First-principles data

Within DFT (r2SCAN), NaZn2InS4 in R-3m is found to have a volume of 20.4 Å³ per atom.
Within DFT (r2SCAN), ThRu2B2 in Fddd is found to have a volume of 14.9 Å³ per atom.